Computed values

surface-chlorinated (-111)-oriented monoclinic HfO2 carrying 2.3 terminally bound and 6.9 bridge-bonded Cl per nm², reaction Cl* + RuO4 → RuO4Cl* (bound by one of its O in the place of that Cl), 1.31 nm² cell | optB88-vdW//r²SCAN+rVV10 (remark: not checked against measurements; includes the strain of a crowded layer) | reaction energy from the separated reactants to the adsorbed products 0.50 eV